According to LAK on r2SCAN geometries, an O atom (bonded to 1 In and 3 Zn; 3.80 Å from the defect) at an O vacancy (charge 0; the missing O was bonded to 3 In and 1 Ga; nearest metals In at 1.8 Å, In at 2.0 Å, In at 2.2 Å, Ga at 2.4 Å and Ga at 3.3 Å) in amorphous InGaZnO4 (remark: such values missed their lab check; a learned potential made the glass; the sign means little, as η is near 1) has a quadrupole coupling C_Q of ¹⁷O of 1.28 MHz.
According to r2SCAN + T-matrix and Boltzmann transport, W on the Al site (W_Al) in zinc-blende AlAs (defect conc. 1E20/cm3, q = +1, 2 unpaired e⁻, excl. free-carrier scattering) (remark: this method missed its lab check on dopants that give free carriers; the defect's scattering is probably a little low; leaves out scattering by the defect's spin or reorientation) has a mean phonon-defect scattering rate from the force-constant change alone (0.5 THz) of 0.0073 ns⁻¹, a mean phonon-defect scattering rate from the force-constant change alone (1 THz) of 0.13 ns⁻¹, a mean phonon-defect scattering rate from the force-constant change alone (1.5 THz) of 0.75 ns⁻¹, a mean phonon-defect scattering rate from the force-constant change alone (2 THz) of 2.8 ns⁻¹, a mean phonon-defect scattering rate from the force-constant change alone (3 THz) of 16 ns⁻¹ and a mean phonon-defect scattering rate from the force-constant change alone (4 THz) of 22 ns⁻¹.
According to HSE06-D3(BJ)//r2SCAN+rVV10, the reaction O-H* + HfCp(NMe2)3 → O-Hf(C5H5)(NMe2)2* + HNMe2 (first ligand exchange) on hydroxylated monoclinic ZrO2(001), with 7.5 bridging OH per nm² (slab area 1.07 nm² per cell) (remark: r2SCAN+rVV10 missed its lab check on barriers; crowded by its periodic images) has an activation barrier (from the adsorbed state) of 0.31 eV, a transition-state energy (relative to the separated reactants) of -1.27 eV and a reverse barrier (from the adsorbed products) of 0.51 eV.
According to DD-r2SCAN, the Co interstitial (Co_i) in alpha-Al2O3 in No. 167 (total magnetic moment 2 μB for q = +1 and 1 μB for q = 0) (remark: one charge is never the lowest (negative U); from an extrapolated curve; such values missed their lab check) has a relaxation energy (charge 0, from the geometry of charge +1) of 2.62 eV and a Huang Rhys factor (charge 0, from the geometry of charge +1) of 74.
At the r2SCAN-D4/SMD//B3LYP-D4 level, the aqueous-phase scission of the Si-O linkage by H2F3⁻ in the Si(CH3)(OH)2-OSiH3 cluster representing an organosilicate low-κ dielectric (extra explicit waters: 3, etchant: 1 M, mechanism: associative) (remark: this method missed its lab check) shows a Gibbs energy of the reactant complex relative to the separated reactants (25 °C) of -1.0 kJ/mol, a Gibbs energy of the first transition state relative to the separated reactants (Si-F forms and H transfer, 25 °C) of 50.6 kJ/mol, a Gibbs energy of the first intermediate relative to the separated reactants (adduct, 25 °C) of 26.2 kJ/mol, a Gibbs energy of the second transition state relative to the separated reactants (H transfer, 25 °C) of 40.3 kJ/mol, a Gibbs energy of the second intermediate relative to the separated reactants (adduct, 25 °C) of 40.5 kJ/mol and a Gibbs energy of the third transition state relative to the separated reactants (Si-O breaks and 2 H transfers, 25 °C) of 40.9 kJ/mol.
At the r2SCAN+rVV10//rev-vdW-DF2 level, SiClF3* dissociation to SiClF2* + F* over the Ru/Si-terminated CsCl-type RuSi(110) slab (remark: the same calculation in rev-vdW-DF2 missed its lab check; the saddle is mainly another motion than the bond's breaking) shows an activation barrier from the adsorbed reactant of 0.96 eV and an energy of the transition state relative to the gas-phase reactant of 0.63 eV.
At the CCSD(T)//PBE0-D3(BJ) level, the gas-phase reaction ZnCl(NCO) → ZnCl + NCO (remark: not checked against measurements) shows a bond dissociation enthalpy at 298 K of 431.5 kJ/mol.
According to r2SCAN-D4/SMD//B3LYP-D4, the breaking of the In-P bond in a cluster model of InP, InCl2(H2O)-PH2, on reaction with HF in the aqueous phase (1 M etchant, 3 more waters treated explicitly, bond from the metal to the incoming group forms first) (remark: this method missed its lab check; includes the metal's uptake of water; the metal may hold too few waters) has a Gibbs energy of the reactant complex relative to the separated reactants (25 °C) of 6.5 kJ/mol, a Gibbs energy of the first transition state relative to the separated reactants (In-F forms and H transfer, 25 °C) of 21.0 kJ/mol, a Gibbs energy of the first intermediate relative to the separated reactants (with the bond whole and a new group other than water on the metal, 25 °C) of 6.8 kJ/mol, a Gibbs energy of the second transition state relative to the separated reactants (H transfer, 25 °C) of 48.1 kJ/mol, a Gibbs energy of the second intermediate relative to the separated reactants (with the bond whole and a new group other than water on the metal, 25 °C) of -4.5 kJ/mol and a Gibbs energy of the third transition state relative to the separated reactants (In-P breaks, 25 °C) of 14.1 kJ/mol.
According to r2SCAN, a freestanding 1.76 nm thick membrane with (001) surface orientation, made of TaAs in No. 109 (asymmetric slab of 12 atomic layers, Ta-terminated top surface, T = 300 K, transport along the lower-conductance in-plane <100> direction, projected onto atomic spheres) (remark: magnetic here, unlike the bulk, perhaps spuriously) has a share of the ballistic conductance (layer 1 from the top, Ta) of 23.9 %, a share of the ballistic conductance (layer 2 from the top, As) of 2.5 %, a share of the ballistic conductance (layer 3 from the top, Ta) of 14.9 %, a share of the ballistic conductance (layer 4 from the top, As) of 1.9 %, a share of the ballistic conductance (layer 5 from the top, Ta) of 11.1 % and a share of the ballistic conductance (layer 6 from the top, As) of 2.1 %.
According to scalar-relativistic LDA, a single gas-phase pair of neutral O and Co atoms (zero of energy at infinitely separated atoms, lowest electronic state obtained) (remark: not checked against measurements) has an interaction energy (0.125 Å apart) of 10440.6 eV, an interaction energy (0.15 Å apart) of 7550.4 eV, an interaction energy (0.2 Å apart) of 4278.5 eV, an interaction energy (0.25 Å apart) of 2641.4 eV, an interaction energy (0.3 Å apart) of 1750.7 eV and an interaction energy (0.35 Å apart) of 1219.1 eV.
According to LAK on r2SCAN geometries, an O atom (neighbours In at 2.13 Å (which has 5 O), Zn at 2.15 Å (4 O), In at 2.17 Å (5 O), In at 2.18 Å (5 O); 2.94 Å from the defect) at an O vacancy holding one H (charge -1; as H on metal; the missing O was bonded to 3 In and 1 Ga; nearest metals Ga at 2.0 Å, In at 2.3 Å, In at 2.3 Å, In at 2.8 Å and Zn at 3.5 Å) in amorphous In-Ga-Zn-O (In:Ga:Zn = 3:2:1) (remark: such values missed their lab check; a learned potential made the glass; it may ionize in a larger cell; metals trap two of the electrons, and in HSE06 such forms are almost never as stable as charge +1; includes a lasting rearrangement of the glass) has a quadrupole coupling C_Q of ¹⁷O of 2.94 MHz and a field-gradient asymmetry η of 0.13.
According to PBEsol ΔSCF on r2SCAN+rVV10 geometries, a surface C atom (bonded to 3 H; 1.0 Å below the adsorbate-free surface's top heavy atom) beside reacted OH (bonded to the surface, from which CH3 came loose) on amorphous SiO2 with 4.1 Si-CH3 groups/nm² (adsorbed at an areal density of 0.69/nm²) (remark: its lab check passed, but had no case like this; one small patch, and a learned potential made the glass; other products may be lower; less sure, as electrons probably drifted into a level that the hole pulls down; about the mean of a spin-split line) has a core-level C 1s binding energy (from the vacuum level of the adsorbate-free surface, calibrated to one measured line) of 290.44 eV.
According to HSE06 on r2SCAN+rVV10 geometries, magnesium-doped Hf0.5Zr0.5O2 in the polar Pca2_1 phase, Mg on 3.12% of cation sites with compensating V_O on 1.56% of O sites ((111) film, -3% biaxial strain, one Zr16Hf15MgO63 SQS) (remark: not checked against measurements) has a calculated band gap (counting any defect levels) of 5.31 eV.
At the r2SCAN+rVV10 level, wurtzite GaN co-doped with Be (16.7% of cation sites) and Sn (16.7% of cation sites) (cell and ions relaxed to zero stress, one Ga32Be8Sn8N48 SQS cell, single ferroelectric domain) (remark: not checked against measurements) shows a piezoelectric constant e33 of 0.88 C/m², a piezoelectric constant e31 of -0.44 C/m², a piezoelectric constant e15 of -0.28 C/m² and a piezoelectric constant e31,f of a clamped film of -0.68 C/m².
According to PBEsol, polar orthorhombic (Pca21) ZrO2 with Ga on 6.25% of the cation sites and compensating vacancies on 1.56% of the O sites ((001) film at +2% biaxial strain, one quasi-random Zr30Ga2O63 cell, single domain, axis 1 the long one and 3 along the polarization as counted from fluorite) (remark: not checked against measurements) has a piezoelectric constant d33,f of a clamped film (along its normal) of -5.46 pm/V.
According to transition-state theory on HSE06-D3(BJ)//r2SCAN+rVV10, the ligand transfer F* + BCl3 → Cl* + BFCl2, which hands Cl to a top Y atom (originally bonded to 8 F) on (010)-oriented YF3 surface (1.66 nm^2 surface supercell) (remark: r2SCAN+rVV10 missed its lab check on barriers; a lower path may exist; the products lie above the transition state; the saddle may be that of another motion) has a log10 of the rate constant of crossing the barrier in s⁻¹ (from the adsorbed state, 150 °C) of 9.6, a log10 of the rate constant of crossing the barrier in s⁻¹ (from the adsorbed state, 250 °C) of 10.1 and a log10 of the rate constant of crossing the barrier in s⁻¹ (from the adsorbed state, 350 °C) of 10.5.
According to r2SCAN, dysprosium-doped wurtzite AlN (25% of cation sites) (no applied stress, one SQS realization with cell contents Al36Dy12N48) (remark: the same calculation in r2SCAN+rVV10 missed its lab check) has an electromechanical coupling kt² of 9.7 %.
According to RPBE, Au in No. 225 (under (111)[-1-12] shear, all other stress components relaxed) (remark: not checked against measurements; in r2SCAN an instability sets in before the peak) has an engineering shear strain at the peak stress of 16.2 %.
According to r2SCAN, Ge on the Hf site (Ge_Hf) in hafnon (HfSiO4) (charge 0, atom: O with 1 Si at 1.60 Å and 1 Hf at 2.02 Å, 2.7 Å from the defect) has a Bader charge of O (ground state) of -1.48 e and a change in the Bader charge of O (from the perfect crystal) of 0.01 e.
According to detailed balance with unit sticking on optB88-vdW//rev-vdW-DF2, SiH3CH2CHCH2 on Si-terminated MnP-type RhSi(011), axes b < a < c (remark: the same calculation in rev-vdW-DF2 missed its lab check on binding energies) has a log10 of the desorption rate constant in s⁻¹ (200 °C) of 7.1, a log10 of the desorption rate constant in s⁻¹ (300 °C) of 9.1 and a log10 of the desorption rate constant in s⁻¹ (400 °C) of 10.5.
According to r2SCAN, orthorhombic antipolar Hf0.5Zr0.5O2 (space group No. 61, Pbca) containing manganese on 9.38% of its cation sites and charge-balancing oxygen vacancies on 4.69% of its O sites (no applied stress, one SQS realization with cell contents Zr15Hf14Mn3O61) (remark: not checked against measurements) has a shortest edge of the pseudocubic cell of 5.048 Å, a middle edge of the pseudocubic cell of 5.105 Å and a longest edge of the pseudocubic cell of 5.200 Å.
At the r2SCAN-D4/SMD//B3LYP-D4 level, Si–Si oxidation by HO2⁻(aq) in silicon modeled as the SiHF2-SiH3 cluster (+3 explicit H₂O, c(etchant) = 1 mol/L, stepwise oxidation, alternative to the most favorable path found) (remark: this method missed its lab check; rough, as a constrained structure stands in for a saddle) shows a Gibbs energy barrier at 25 °C (largest rise from the reactants or any minimum reached first) of 71.3 kJ/mol.
According to r2SCAN+rVV10, lone iridium adatom on suspended monolayer 1H-WS2 with one W vacancy and its entire first S coordination shell of six atoms also vacant (remark: not checked against measurements; the empty opening is metastable; the atom falls into the opening, which then holds it; leaving the opening costs more) has a barrier to pass through the sheet from where it lands of 0.00 eV.
At the HSE06 (partly with r2SCAN force constants) + T-matrix and Boltzmann transport level, a vacancy on Hf's site in monoclinic HfO2 in P21/c (charge -4, no free-carrier scattering, 1e20 defects/cm³, averaged over directions) (remark: the same calculation in r2SCAN missed its lab check on dopants that give free carriers; the defect's scattering is probably a little low; the change in the bonds probably reaches beyond the atoms calculated; the host's anharmonic force constants fit less well than usual; a lower structure may have been missed; this charge state may not be the stable one) shows a lattice thermal conductivity at 200 K of 11.3 W/(m K), a lattice thermal conductivity at 400 K of 6.89 W/(m K) and a lattice thermal conductivity at 600 K of 5.13 W/(m K).